Computed values

Calculations on In2Al2PBi3 (#25) (biaxially strained by -2.4% in the (010) plane) with DFT-PBEsol yield a theoretical energy gap of 0.00 eV. Calculations on HfTiO4 (I41md) (+2.25% biaxial strain in the (001) plane) with GW (G0W0@PBE) yield a theoretical energy gap of 3.91 eV. In experiments on HfTiO4 (orthorhombic, Pbcn), the optical gap is 3.42 eV (film, as deposited, indirect allowed transition, XPS Hf:Ti 0.48:0.52, optical absorption). Calculations on GaBN2 (#156) with MS2 yield a theoretical energy gap of 1.21 eV. With PBEsol+D3(BJ), we obtain for LiGaSe2 (P-4m2) (Pm order with 67% unlike pairs) a theoretical energy gap of 1.25 eV. When LiGaSe2 (Pna21) is measured, the band gap is 3.34 eV (single crystal, 298 K). Calculations on Ti3Co3GeSi2 (#174) (uniaxial strain ε = -1.2% along [1-100]) with DFT (LDA) yield a theoretical energy gap of 0.00 eV. Calculations on HfW (#221) with LDA (VWN) yield a theoretical energy gap of 0.00 eV. Calculations on cubic SbRb3 (Fm-3m) with PBE+D3(BJ) yield a theoretical energy gap of 0.60 eV. Experiment gives it a band gap of 1.0 eV (cubic, Li3Bi type, p-type). With DFT-PBE, we obtain for InGaNSb (R3m) (-1% biaxial strain in the (0001) plane) a theoretical energy gap of 0.00 eV.